DFT results

Calculations on the recoil ejection of SiHCl from the surface of silicon (100) (clean p(2×2) asymmetric-dimer starting surface, HCl uptake 5.1 nm⁻²) (SiHCl recoiling as a unit along the outward normal, bound to the surface by 2 Si–Si bonds, its Si initially 1.93 Å below the uppermost atom, 1.18 nm² supercell at 0 K) with HSE06 on r2SCAN geometries (remark: the same calculation in r2SCAN missed its lab check on differences between elements' cohesive energies) yield a frozen-atom removal energy (to take neutral SiHCl far away with every atom frozen) of 4.27 eV.